Simulation summary

At the DFT-r2SCAN level, CaTi2WO8 (C2/m) (remark: doubtful) shows an average electron effective mass of 1.33 m_0.

According to DFT-PBEsol, Cs₂KCrBr₆ (Fm-3m) has an average electron effective mass of 0.85 m_0.

At the DFT-r2SCAN level, Cs₂CaI₄ (I4/mmm) shows an average electron effective mass of 0.61 m_0.

According to DFT-PBEsol, Sb₂OS₂ (Cmc2₁) has an average electron effective mass of 0.29 m_0.

At the DFT-PBEsol level, Ca₂CdAsSb (Cmc2₁) shows an average electron effective mass of 0.12 m_0.

At the TPSS level, Cs₃RbMg₄P₄ (I4mm) shows an average electron effective mass of 0.42 m_0.

According to DFT-PBEsol, Cd₃ZnS₃Te (Pm) has an average electron effective mass of 0.11 m_0.

According to DFT-r2SCAN, RbAgS₃ (C2/c) has an average electron effective mass of 0.50 m_0.

At the WC level, Sc₂In₃GaN₆ (C2/m) shows an average electron effective mass of 0.21 m_0.

At the r2SCAN+D3(BJ)-ATM+SOC level, SrCuTaS₄ (P2₁/m) shows an average electron effective mass of 1.42 m_0.

According to DFT-r2SCAN, MgZn₄SeTe₄ (Cm) has an average electron effective mass of 0.16 m_0.

According to DFT-r2SCAN, CdMg₅O₆ (Cm) has an average electron effective mass of 0.36 m_0.

According to PBEsol+U, MgZnSi₂Sb₂As₂ (C2) (remark: doubtful) has an average electron effective mass of 0.08 m_0.

At the DFT-PBEsol level, RbNbCl₆ (R-3) (remark: doubtful) shows an average electron effective mass of 1.77 m_0.

At the mBEEF level, Al5P3As2 (Cm) (remark: doubtful) shows an average electron effective mass of 0.34 m_0.

According to DFT-PBEsol, ordered Rb₀.₈K₀.₂F (I4/mmm) has an average electron effective mass of 0.48 m_0.